[PBEsol0] Au1 K3 Se2 (R-3c, No. 167): theoretical maximum bandgap in the neighbourhood of the Fermi energy = 3.618 eV, theoretical highest occupied to lowest unoccupied eigenvalue gap = 3.618 eV
[HISS] Na3 O4 Pu1 (Fmmm, No. 69), neutral sodium self-interstitial, 32-atom cell: theoretical maximum bandgap in the neighbourhood of the Fermi energy = 2.188 eV, theoretical highest occupied to lowest unoccupied eigenvalue gap = 0.894 eV, net μ_spin per cell = 13 μ_B, highest spin moment of any atom = 3.452 μ_B
[HSE] F5 In1 Mg1 (C2/c, No. 15): theoretical maximum bandgap in the neighbourhood of the Fermi energy = 7.077 eV, theoretical highest occupied to lowest unoccupied eigenvalue gap = 7.077 eV
[vdW-DF-cx] cinnabar-type HgSe (P3221), Mn substituting for Hg, 1 in 12: theoretical maximum bandgap in the neighbourhood of the Fermi energy = 0.411 eV, theoretical highest occupied to lowest unoccupied eigenvalue gap = 0.411 eV [observed: undoped HgSe (F-43m): band gap 0.0 eV (zero-gap material)]